Ca$_3$Ag$_2$In (Cmmm); DFT (r2SCAN); Ag 4d orbital occupancy per atom: 9.9; normalized first moment of the occupied Ag 4d projected density of states about E$_F$: -4.86 eV; In 5s orbital occupancy per atom: 1.6; normalized first moment of the occupied In 5s projected density of states about E$_F$: -5.14 eV; In 5p orbital occupancy per atom: 3.2; normalized first moment of the occupied In 5p projected density of states about E$_F$: -1.27 eV
MgZnNiMnTi$_4$O$_{12}$ (P1); r2SCAN+U; Zn 3d orbital occupancy per atom: 9.9; DOS-weighted average of E − E$_{VBM}$ over occupied Zn 3d states: -5.35 eV; Ni 3d orbital occupancy per atom: 8.2; DOS-weighted average of E − E$_{VBM}$ over occupied Ni 3d states: -3.42 eV; Mn 3d orbital occupancy per atom: 5.1; DOS-weighted average of E − E$_{VBM}$ over occupied Mn 3d states: -2.21 eV
Ba8Ni6N7 (C2/c); DFT (r2SCAN); Ba 5p orbital occupancy per atom: 6.0; DOS-weighted average of E − E$_{VBM}$ over occupied Ba 5p states: -13.71 eV; Ni 3d orbital occupancy per atom: 8.7; DOS-weighted average of E − E$_{VBM}$ over occupied Ni 3d states: -2.24 eV; N 2p orbital occupancy per atom: 4.5; DOS-weighted average of E − E$_{VBM}$ over occupied N 2p states: -3.48 eV
LaPtAl (Pnma); DFT (r2SCAN); Al 3p orbital occupancy per atom: 2.0; normalized first moment of the occupied Al 3p projected density of states about E$_F$: -2.87 eV